Task: estimate the PBEsol result for CoGe2 (P-3m1).
Answer: mean atomic volume 14.1 Å³ per atom